Computed values

DFT (r2SCAN) gives argon trapped by the aluminum vacancy in Ti₂AlC (P6₃/mmc, No. 194) (Ar coordinated by 6 Ti and 6 Al) a minimum Ar-Ti distance of 2.63 angstrom, a minimum Ar-Al distance of 3.30 angstrom and an off-centre distance of argon from the closest ideal aluminum site (vacated) of 0.42 angstrom.
HSE06 ΔSCF on r²SCAN geometries predicts that a Ga atom (with a share of the trapped electrons; neighbours O at 1.84, 1.95 and 2.07 Å; nearest metal Ga at 2.64 Å; 1.54 Å from the defect) at an O vacancy (charge 0; the missing O was bonded to 3 Ga; nearest metals Ga at 1.4 Å, Ga at 1.5 Å, Ga at 2.8 Å, Ga at 3.4 Å and Ga at 3.6 Å) in amorphous GaZnO_x (Ga/Zn = 2/1) (remark: not checked against measurements; a learned potential made the glass; includes a lasting rearrangement of the glass) has a Ga 2p binding energy relative to the average for gallium in the defect-free film of -0.47 eV.
rev-vdW-DF2//r²SCAN+rVV10 gives the reaction O-W(NtBu)2(NMe2)* + O3 → O-W(NtBu)2(NMeCH2-OOOH)* (oxidant's insertion; following O-H* + W(NtBu)2(NMe2)2 → O-W(NtBu)2(NMe2)* + HNMe2; the grafted W is bonded to one O of the surface) on low-cristobalite SiO₂(101) with 4.9 single silanol groups per square nanometre (1.63 nm² slab cell) (remark: not checked against measurements; a higher saddle may lie on the way; a lower path may exist; one determinant describes ozone poorly) a transition-state energy relative to the separated reactants of -0.26 eV and an energy barrier of the reverse step of 1.47 eV.
TASK predicts that O interstitial near the Ge(001) interface with HfO₂ (1.1 Å into the Ge from interface 1, the upper (001) face of Ge against HfO2, bonded to 2 Ge at charge +2, bonded to 1 Ge + 1 Hf at charge -2) (remark: one site in one model; shallow levels aren't counted; includes a wider rearrangement of the stack) has an equilibrium trap charge state with E_F at E_v of Ge of 2 e and a q at E_F = E_CBM of Ge of 0.00 e.
r²SCAN+rVV10 predicts that layered hexagonal (held flat) Zn0.67Mg0.33O with Ti on 4.17% of the cation sites and compensating vacancies on 4.17% of the cation sites (stress-free, one quasi-random Zn28Mg16Ti2O48 cell) (remark: not checked against measurements) has a relative energy (wurtzite phase = 0) of 1.4 meV per formula unit.
r²SCAN+rVV10 on rescaled rev-vdW-DF2 geometries predicts that inward diffusion of N at the Si-terminated tetragonal WSi2(112) surface (the most weakly bound atom of an adsorbed layer of 4.8 N atoms/nm² (4 per cell), with the others left on the surface, from its most stable site up to 2.15 Å deep to that 2.15 to 4.3 Å deep) (remark: not checked against measurements; not the effective barrier, as the route passes a lower minimum that would trap the atom) has an energy of the saddle point relative to the starting site, without zero-point energy of 2.18 eV.
optB88-vdW//rev-vdW-DF2 predicts that the reaction Ru(PhEt)* + O* → Ru* + cyclo[C(CH2CH3)CH(O)CHCHCHCH]* on Ru(10-11) (PhEt: ethylbenzene) (remark: this method puts whole depositions too far uphill) has a ΔE_r (each adsorbed species calculated separately) of 0.99 eV.
r²SCAN ΔSCF on r²SCAN+rVV10 geometries gives a surface Hf atom (bonded to 5 O, and to O of the adsorbate; 0.8 Å below the adsorbate-free surface's top heavy atom) beside adsorbed atomic O on clean (001)-oriented monoclinic HfO₂ surface (coverage = 0.95/nm2) (remark: its lab check passed, but had no case like this; the surface is metastable, as it has a lower form; less sure for a transition metal in a compound) a Hf 4f7/2 binding energy shift relative to the substrate peak of 0.12 eV, an initial-state component of the Hf 4f7/2 binding energy shift with respect to the substrate line of -0.02 eV and a final-state (screening) contribution to the Hf 4f7/2 binding energy shift from the substrate line of 0.14 eV.
PBE0-D3(BJ)/SMD//B3LYP-D4 gives the aqueous cleavage of the Ti-N bond of Ti(OH)3-NHTi(OH)3 (a cluster model of the oxidised surface of a nitride of Ti) by HF2⁻ (3 further explicit waters, etchant at 1 mol/L, a path on which the metal first binds the new group) (remark: this method missed its lab check; includes the metal's uptake of water; the metal may hold too few waters; forms with a further bridge, which can be much lower, were left out) a Gibbs free energy of the product complex relative to the separated reactants at 25 °C of -121.0 kJ/mol.
r²SCAN on r²SCAN+rVV10 geometries predicts that a surface O atom (bonded to H and Zr, and to Ga of the adsorbate; 0.9 Å above the adsorbate-free surface's top heavy atom) beside intact adsorbed GaEt3 on hydroxylated (1̄11) surface of monoclinic ZrO₂ with 4.5 bridging OH groups per nm² (coverage = 0.75/nm2) (remark: a bond of the surface opens) has a Bader charge on O in the ground state of -1.30 e and a q_Bader(O) with the core hole (hole charge included) of -0.82 e.
ωB97M-V/SMD//B3LYP-D4 with no outer waters predicts that aqueous [Hf(C6H4NO2)(OH)(H2O)5]²⁺ (dodecahedral, singlet, ligand bound by 1 carboxyl O and 1 ring N; ligand, in any protonation state: picolinate) has a Hf IAO atomic charge of 1.75 e, an intrinsic atomic orbital charge on the picolinate ligand of -0.39 e, a ⟨q_IAO⟩ of the H₂O ligands of 0.21 e, an IAO fragment charge of the hydroxido ligand of -0.43 e and a maximum hydrogen IAO charge of 0.447 e.
DD-PBE0 predicts that interstitial Cl in amorphous Ga-Zn oxide (Ga:Zn = 1:2) (remark: a learned potential made the glass; not checked against measurements; a lower hop is often missed; one hop doesn't show how mobile it is) has a σ(E_a) over sites, lowest single hop of Cl, q = -1 of 0.39 eV.